Within LDA, cubic GeF4 (space group I-43m) (pressure: 1 GPa) is found to have a min. optical phonon freq. at Γ (imag. as negative) of 152.8 cm⁻¹.
Within HSE06+D3(BJ), monoclinic BiSb3S4F4 (space group Pm) is found to have an electron band mass of 0.47 m₀.